Simulation summary

alpha-Al2O3 (R-3c), C on O's site next to Ga on Al's site, charge +3, spin 1/2, about C1 symmetry, nucleus: O with 1 C at 1.40 Å and 3 Al at 1.90 to 2.21 Å, 1.4 Å from the atom with the most spin
functional: r²SCAN on HSE06 geometries
remark: in a test radical the isotropic part was over 25% off the all-electron value
a_iso(¹⁷O): -17.2 MHz
¹⁷O anisotropic HFCC A_aniso (A∥ = A_iso + 2A_aniso): -14.7 MHz

monoclinic hafnium oxide, interstitial Li atom complexed with Ti replacing Hf, charge -1, spin 1, about C1 symmetry, nucleus: O with 3 Hf at 2.09 to 2.18 Å and 1 Ti at 2.19 Å, 2.19 Å from the atom with the most spin
functional: DD-PBE0 on HSE06 geometries
a_iso(¹⁷O): 2.29 MHz
¹⁷O anisotropic HFCC A_aniso (A∥ = A_iso + 2A_aniso): 0.77 MHz
integrated spin magnetization in the atom's Voronoi volume: 0.036 electrons

baddeleyite (zirconia), Pd replacing Zr, charge -3, spin 1/2, about C1 symmetry, nucleus: O with 2 Zr at 1.95 to 2.06 Å and 1 Pd at 2.09 Å, 2.09 Å from the atom with the most spin
functional: PBEsol on HSE06 geometries
a_iso(¹⁷O): -43.4 MHz
¹⁷O anisotropic HFCC A_aniso (A∥ = A_iso + 2A_aniso): -7.30 MHz
¹⁷O NQCC: -2.23 MHz
integrated spin magnetization in the atom's Voronoi volume: 0.051 electrons